DFT results

Q: What does MACE-MPA-0 (machine-learned potential) give for monoclinic ZnCu$_2$Si$_2$ (C2/m, monoclinic)?
A: The volume is 15 Å³/atom.

Task: estimate the LDA result for hexagonal ReCoAs$_2$ (P6$_3$/mmc, hexagonal).
Answer: volume 14 Å³/atom

Q: What does GGA-PBEsol give for antifluorite SnK$_2$Cl$_6$ (+2% biaxial strain in the (001) plane, other dimensions held)?
A: The computed smallest direct gap is 2.400 eV.

Q: What does HSE give for tetragonal ordered Ga$_{0.4}$In$_{0.6}$N (I4/mmm, tetragonal)?
A: The computed smallest direct gap is 1.866 eV.

Q: What does WC give for rhombohedral ordered Hg$_{0.4}$Mg$_{0.6}$S$_{0.8}$Se$_{0.2}$ (R3m, rhombohedral) (+3% shear strain between [11-20] and [0001]) (remark: doubtful: the differences between the cells may be largely numerical noise or rounding)?
A: The mean electron effective mass is 0.11 m_e.

Q: What does r²SCAN give for rhombohedral FeLa$_2$Te (R-3m, rhombohedral)?
A: The elastic constant C12 is 28.64 GPa, the elastic constant C13 is 32.55 GPa, the elastic constant C33 is 75.34 GPa, the elastic constant C44 is 18.93 GPa, the largest spin moment on one atom is 2.428 μB and the Poisson's ratio (Hill average) is 0.352.

Task: estimate the rVV10 result for triclinic C$_4$Br$_4$S$_3$ (P-1, triclinic).
Answer: density 3.135 g/cm³, mean distance to the nearest neighbour 1.741 Å, lattice constant a 7.676 Å, lattice constant b 8.166 Å, lattice constant c 8.836 Å and mean distance from the Br site to its first shell of neighbours 2.095 Å

Q: What does GGA-PBEsol give for monoclinic MoMgPb$_2$O$_6$ (C2/m, monoclinic)?
A: The volume is 12 Å³/atom.